First-principles data

PBEsol on r2SCAN+rVV10 geometries gives a free-standing Hf₀.₅Zr₀.₅O₂ slab (parent phase: polar orthorhombic Pca21, orientation: (101), cation layers: 8) (polar c axis, layer-by-layer Hf/Zr ordering, NH₂⁻ and H⁺ adsorbed on the positive and negative faces respectively, each at 1 per 37 Å²) (remark: not checked against measurements; the bare film is only metastable) an E_ads per charge pair put on the faces of the bare film by taking up NH₃ (negative if favourable) of -2.333 eV.